DFT results

Calculations on SrPd2Sn2 (C2/m) with r2SCAN meta-GGA yield an interband ε_2 at 0.5 eV of 34, an interband ε_2 at 0.75 eV of 26, an interband ε_2 at 1 eV of 23, an interband ε_2 at 1.25 eV of 19, an interband ε_2 at 1.5 eV of 19 and an interband ε_2 at 2 eV of 14.
Calculations on Ca3Cu3Al8 (C2/m) with r2SCAN meta-GGA yield an interband ε_2 at 3 eV of 14 and an interband ε_2 at 5 eV of 5.0.
With r2SCAN meta-GGA, we obtain for Y2Ru3 (Cmce) an interband ε_2 at 3 eV of 21 and an interband ε_2 at 5 eV of 7.6.
Calculations on AsP (P2/m) with r2SCAN+rVV10 yield an interband ε_2 at 0.5 eV of 6.4, an interband ε_2 at 0.75 eV of 4.2, an interband ε_2 at 1 eV of 3.2, an interband ε_2 at 1.25 eV of 3.3, an interband ε_2 at 1.5 eV of 5.1 and an interband ε_2 at 2 eV of 9.6.
With r2SCAN meta-GGA, we obtain for Y4C2O (Imma) an interband ε_2 at 0.5 eV of 9.5, an interband ε_2 at 0.75 eV of 8.3, an interband ε_2 at 1 eV of 9.6, an interband ε_2 at 1.25 eV of 11, an interband ε_2 at 1.5 eV of 9.9 and an interband ε_2 at 2 eV of 8.1.
With r2SCAN meta-GGA, we obtain for Ba2AgZn (Amm2) an interband ε_2 at 0.5 eV of 70, an interband ε_2 at 0.75 eV of 43, an interband ε_2 at 1 eV of 27, an interband ε_2 at 1.25 eV of 23, an interband ε_2 at 1.5 eV of 18 and an interband ε_2 at 2 eV of 7.0.
Calculations on CaIrAl4 (Pmma) with r2SCAN meta-GGA yield an interband ε_2 at 3 eV of 19 and an interband ε_2 at 5 eV of 7.0.
With r2SCAN meta-GGA, we obtain for MgSi (P-1) an interband ε_2 at 0.5 eV of 34, an interband ε_2 at 0.75 eV of 28, an interband ε_2 at 1 eV of 23, an interband ε_2 at 1.25 eV of 21, an interband ε_2 at 1.5 eV of 18 and an interband ε_2 at 2 eV of 19.
Calculations on In3Sb2 (P-3m1) with r2SCAN+rVV10 yield an interband ε_2 at 3 eV of 13 and an interband ε_2 at 5 eV of 4.4.
Calculations on YScPdAg (F-43m) with r2SCAN meta-GGA yield an interband ε_2 at 3 eV of 3.6 and an interband ε_2 at 5 eV of 7.5.
With r2SCAN meta-GGA, we obtain for Ni6Sb2P (P-62m) an interband ε_2 at 0.5 eV of 54, an interband ε_2 at 0.75 eV of 27, an interband ε_2 at 1 eV of 32, an interband ε_2 at 1.25 eV of 28, an interband ε_2 at 1.5 eV of 29 and an interband ε_2 at 2 eV of 22.
With r2SCAN meta-GGA, we obtain for Zr4NS5 (C2/m) an interband ε_2 at 0.5 eV of 9.0, an interband ε_2 at 0.75 eV of 2.6, an interband ε_2 at 1 eV of 0.75, an interband ε_2 at 1.25 eV of 1.8, an interband ε_2 at 1.5 eV of 9.7 and an interband ε_2 at 2 eV of 18.
With r2SCAN meta-GGA, we obtain for TaRh5In4 (P4/mmm) an interband ε_2 at 3 eV of 12 and an interband ε_2 at 5 eV of 9.3.
With r2SCAN meta-GGA, we obtain for Zr7Pd3 (P63mc) an interband ε_2 at 3 eV of 13 and an interband ε_2 at 5 eV of 10.
With r2SCAN meta-GGA, we obtain for La3Ga3Al8 (Immm) an interband ε_2 at 3 eV of 18 and an interband ε_2 at 5 eV of 6.7.
Calculations on ScCo4Si2 (P42/mnm) with r2SCAN meta-GGA yield an interband ε_2 at 3 eV of 10 and an interband ε_2 at 5 eV of 8.5.
Calculations on Y3Cu4Zn2 (C2/m) with r2SCAN meta-GGA yield an interband ε_2 at 0.5 eV of 72, an interband ε_2 at 0.75 eV of 59, an interband ε_2 at 1 eV of 40, an interband ε_2 at 1.25 eV of 24, an interband ε_2 at 1.5 eV of 18 and an interband ε_2 at 2 eV of 7.5.
Calculations on Ni3ZnSi5 (C2/c) with r2SCAN meta-GGA yield an interband ε_2 at 3 eV of 21 and an interband ε_2 at 5 eV of 11.
Calculations on Ag4Al5 (P-1) with r2SCAN meta-GGA yield an interband ε_2 at 3 eV of 9.9 and an interband ε_2 at 5 eV of 3.1.
With r2SCAN meta-GGA, we obtain for Hf3Zr3GeSb2 (P-62m) an interband ε_2 at 3 eV of 8.5 and an interband ε_2 at 5 eV of 7.4.
With r2SCAN meta-GGA, we obtain for MgCu3Au4 (Pmma) an interband ε_2 at 0.5 eV of 128, an interband ε_2 at 0.75 eV of 56, an interband ε_2 at 1 eV of 31, an interband ε_2 at 1.25 eV of 15, an interband ε_2 at 1.5 eV of 8.1 and an interband ε_2 at 2 eV of 7.5.
Calculations on SrBi (P4/mmm) with r2SCAN+rVV10 yield an interband ε_2 at 0.5 eV of 2.8, an interband ε_2 at 0.75 eV of 2.7, an interband ε_2 at 1 eV of 2.2, an interband ε_2 at 1.25 eV of 3.9, an interband ε_2 at 1.5 eV of 5.2 and an interband ε_2 at 2 eV of 6.1.
Calculations on CuAu6Sn (P4/mmm) with r2SCAN meta-GGA yield an interband ε_2 at 0.5 eV of 122, an interband ε_2 at 0.75 eV of 46, an interband ε_2 at 1 eV of 22, an interband ε_2 at 1.25 eV of 13, an interband ε_2 at 1.5 eV of 11 and an interband ε_2 at 2 eV of 12.
With r2SCAN meta-GGA, we obtain for Ga8Al (I4/mmm) an interband ε_2 at 0.5 eV of 154, an interband ε_2 at 0.75 eV of 47, an interband ε_2 at 1 eV of 24, an interband ε_2 at 1.25 eV of 16, an interband ε_2 at 1.5 eV of 14 and an interband ε_2 at 2 eV of 17.